Computed values

We ran PBEsol ΔSCF on r2SCAN+rVV10 geometries on a C atom (in C6H20HfLaN3O2; bonded to 3 H and N; one of 5 alike) of the adsorbed product of the step La-O-H* + Hf(NMe2)4 → La-O-Hf(NMe2)3* + HNMe2 (earlier: LaCp3 binds at O-H and loses Cp as CpH, then H2O replaces the grafted group's Cp with OH, releasing CpH (twice)) on α-cristobalite SiO2(101) with 4.9 single silanols per nm² (coverage 0.61 per nm²) (remark: not checked against measurements; the product may have lower forms) and found that its core-level C 1s binding-energy shift (relative to C bonded to 3 H and N in gaseous Hf(NMe2)4, a mean over 8 such atoms) is 0.16 eV.

When a C atom (bonded to 3 C and Ru) of intact adsorbed Ru(EtCp)2 on beta-Si₃N₄ (0001) (clean surface) (coverage 0.67 × 10¹⁴ cm⁻²) is calculated with HSE06 ΔSCF on r2SCAN+rVV10 geometries (remark: not checked against measurements; the surface is metastable, as it has a lower form; partly dissociated, with a bond stretched by over 18%; less sure, as electrons probably drifted into a level that the hole pulls down), the core-level C 1s binding-energy shift (relative to C bonded to 3 C and Ru in gaseous Ru(EtCp)2) is 1.06 eV.

We ran PBEsol ΔSCF on r2SCAN+rVV10 geometries on a C atom (bonded to H and 2 C, and to Si of the surface; one of 2 alike) of intact adsorbed phenol on p(2×2) asymmetric-dimer reconstruction of clean Si(100) (coverage 0.85 × 10¹⁴ cm⁻²) (remark: not checked against measurements) and found that its core-level C 1s binding-energy shift (relative to C bonded to H and 2 C in gaseous phenol, a mean over 2 such atoms) is -0.88 eV.

We ran HSE06 ΔSCF on r2SCAN+rVV10 geometries on a C atom (bonded to 3 H and N; C-N 1.45 Å; one of 7 alike) of intact adsorbed Hf(NMe2)4 on bare monoclinic-phase HfO₂ (1̄11) substrate (coverage 0.76 × 10¹⁴ cm⁻²) (remark: not checked against measurements) and found that its core-level C 1s binding-energy shift (relative to C bonded to 3 H and N in gaseous Hf(NMe2)4, a mean over 8 such atoms) is -0.48 eV.